Calculated properties

compound	space group	case	method	remark	result
hexagonal BaFeO₃	-	neutral Ba-site vacancy (VBa) (site 2 of 2), calculated in a cell of 30 atoms	PBEsol	-	electronic DOS in a window of about ±0.4 eV centered on the Fermi energy 0.332 states/eV per atom; spin polarisation in the vicinity of the Fermi level -4.46 %; total spin magnetic moment of the cell 20.38 μ_B; largest local magnetic moment (spin contribution) 3.469 μ_B
HfAuAg	I4mm	-	rev-vdW-DF2	-	electronic DOS in a window of about ±0.4 eV centered on the Fermi energy 0.485 states/eV per atom
Pt₅PdSe₁₂	C2/m	-	r2SCAN+D3(BJ)-ATM	-	electronic DOS in a window of about ±0.4 eV centered on the Fermi energy 0.166 states/eV per atom
ZrTiPd₂	P4/mmm	-	PBEsol	-	electronic DOS in a window of about ±0.4 eV centered on the Fermi energy 1.063 states/eV per atom
Sc₂Cu₂Si₃	P2₁/m	neutral Cu-on-Sc antisite (CuSc) (12-fold site), calculated in a cell of 28 atoms	r2SCAN+D3(BJ)	-	electronic DOS in a window of about ±0.4 eV centered on the Fermi energy 0.234 states/eV per atom
Ca2Pd4PAs3	P-4m2	neutral Ca interstitial, 40-atom cell	PBEsol	-	electronic DOS in a window of about ±0.4 eV centered on the Fermi energy 0.365 states/eV per atom
MgCo	Fd-3m	neutral N interstitial, 24-atom cell	r2SCAN+rVV10	-	electronic DOS in a window of about ±0.4 eV centered on the Fermi energy 0.579 states/eV per atom; spin polarisation in the vicinity of the Fermi level -42.40 %; largest local magnetic moment (spin contribution) 1.911 μ_B
La₈AsTe₄S₃	R3̄m	neutral native As interstitial (Asᵢ), calculated in a cell of 32 atoms	HISS	-	electronic DOS in a window of about ±0.4 eV centered on the Fermi energy 0.321 states/eV per atom
TiRh₆Al₅	Cmmm	neutral Al-site vacancy (VAl) (site 1 of 3), calculated in a cell of 36 atoms	rev-vdW-DF2	-	electronic DOS in a window of about ±0.4 eV centered on the Fermi energy 0.328 states/eV per atom
Ta2WMoS8	P3m1	Se substituting for S (site 6 of 8), 1 in 32	r2SCAN+rVV10	-	electronic DOS in a window of about ±0.4 eV centered on the Fermi energy 0.316 states/eV per atom
Sr₂Ag₄SbAs₃	C222	As-site P (PAs) (8-fold site), substituted fraction x = 1/9	HISS	-	electronic DOS in a window of about ±0.4 eV centered on the Fermi energy 0.186 states/eV per atom
PtCu3	Pm-3m	-	SOGGA	-	electronic DOS in a window of about ±0.4 eV centered on the Fermi energy 0.503 states/eV per atom
HfNbNiSi₂	C2/m	neutral Hf-site vacancy (VHf), calculated in a cell of 30 atoms	PBEsol	-	electronic DOS in a window of about ±0.4 eV centered on the Fermi energy 0.509 states/eV per atom
AuAg	P-3m1	neutral Au vacancy, 36-atom cell	r2SCAN+D4	doubtful	electronic DOS in a window of about ±0.4 eV centered on the Fermi energy 0.310 states/eV per atom
SrMg₄AgZn₂	R3̄m	Ag-site Cd (CdAg), substituted fraction x = 1/4	AM05	-	electronic DOS in a window of about ±0.4 eV centered on the Fermi energy 0.428 states/eV per atom
HfCuAl₅	P4/mmm	Cu-site Zn (ZnCu), substituted fraction x = 1/4	r2SCAN+rVV10	-	electronic DOS in a window of about ±0.4 eV centered on the Fermi energy 0.409 states/eV per atom
Sc₄STe₅	P1̄	Te-site Se (SeTe) (site 1 of 3), substituted fraction x = 1/15	OFR2	-	electronic DOS in a window of about ±0.4 eV centered on the Fermi energy 0.229 states/eV per atom
Ta₂TiC₃	Pmmm	C-site N (NC) (site 2 of 4), x_N = 4.17%	PBEsol	-	electronic DOS in a window of about ±0.4 eV centered on the Fermi energy 0.312 states/eV per atom
TaSi2	P3212	Cr substituting for Si, 1 in 18	mBEEF	-	electronic DOS in a window of about ±0.4 eV centered on the Fermi energy 0.327 states/eV per atom; spin polarisation in the vicinity of the Fermi level 6.77 %; total spin magnetic moment of the cell 3.415 μ_B; largest local magnetic moment (spin contribution) 3.152 μ_B
Pb₆Se₅	C2/m	Pb-site Bi (BiPb) (site 2 of 2), substituted fraction x = 1/18	HSE06	doubtful: the cells may differ in a second way, such as a distortion that only some of them made, so their differences needn't come from the stated change	electronic DOS in a window of about ±0.4 eV centered on the Fermi energy 0.186 states/eV per atom
CaRhCoP₂	I4̄m2	-	r2SCAN	-	electronic DOS in a window of about ±0.4 eV centered on the Fermi energy 0.428 states/eV per atom; spin polarisation in the vicinity of the Fermi level 19.17 %; largest local magnetic moment (spin contribution) 1.117 μ_B
CaSc₂In₉	P4/mmm	neutral native Ca interstitial (Caᵢ), calculated in a cell of 24 atoms	PBEsol	-	electronic DOS in a window of about ±0.4 eV centered on the Fermi energy 0.461 states/eV per atom
SrCuO2	Cmmm	-	rev-vdW-DF2	-	electronic DOS in a window of about ±0.4 eV centered on the Fermi energy 0.213 states/eV per atom
Pt₆Al₅In₃Si	R3	-	PBEsol	-	electronic DOS in a window of about ±0.4 eV centered on the Fermi energy 0.196 states/eV per atom; shear modulus (VRH average) 62.47 GPa; Young's modulus (Voigt–Reuss–Hill average) 165.2 GPa; frequency of the highest optical mode at Γ in the computed cell 336.1 cm⁻¹; formation energy referenced to the R3̄ phases of Pt₆In₈Si and Pt₆Al₈Si 49.88 meV per atom; Poisson's ratio (Hill) 0.322